Formula & Method & Remark & n-type Schottky barrier height [eV] & p-type Schottky barrier height [eV] \\
\hline
erbium antimonide (100)/rubidium germanium iodide (110) contact & r2SCAN+rVV10 with HSE06 band edges & this method failed a lab check: a barrier's change between two metals on one substrate; 4f levels left out & -0.01 & 0.37 \\
cobalt disilicide on a SiGe (110) substrate & r2SCAN with HSE06 band edges & - & 0.72 & 0.31 \\